First-principles data

[r²SCAN+rVV10] C2H18N8O8P2 [P-1]: C24 = 2.4 GPa, C25 = -0.8 GPa, C26 = -15.5 GPa, C34 = 6.0 GPa, C35 = 1.7 GPa, C36 = 1.5 GPa
[r²SCAN] Ca2Ir2Ga [C2/c]: C44 = 35.2 GPa, C55 = 45.5 GPa, C66 = 37.0 GPa, C15 = -24.6 GPa, C25 = -0.4 GPa, C35 = -7.9 GPa
[r²SCAN] Sr2PtHfO6 [No. 14]: C11 = 283 GPa, C12 = 157 GPa, C13 = 115 GPa, C22 = 285 GPa, C23 = 86.5 GPa, C33 = 343 GPa
[r²SCAN] ScZr5C6 [C2/m]: C44 = 157 GPa, C55 = 156 GPa, C66 = 151 GPa, C15 = -6.0 GPa, C25 = 6.5 GPa, C35 = 0.9 GPa
[r²SCAN] ErMoO4Cl [No. 12]: C44 = 16.7 GPa, C55 = 38.8 GPa, C66 = 4.9 GPa, C15 = 9.5 GPa, C25 = -2.9 GPa, C35 = -4.3 GPa
[r²SCAN+rVV10] C15H13KN2OS2 [No. 2]: C11 = 25.6 GPa, C12 = 5.7 GPa, C13 = 3.0 GPa, C22 = 25.6 GPa, C23 = 10.4 GPa, C33 = 29.9 GPa
[r²SCAN] ErFe4Ge2 [No. 58]: C11 = 162 GPa, C12 = 82.5 GPa, C13 = 112 GPa, C22 = 201 GPa, C23 = 64.6 GPa, C33 = 249 GPa
[r²SCAN] MnIr8 [No. 139]: C11 = 635 GPa, C12 = 134 GPa, C13 = 223 GPa, C33 = 550 GPa, C44 = 249 GPa, C66 = 163 GPa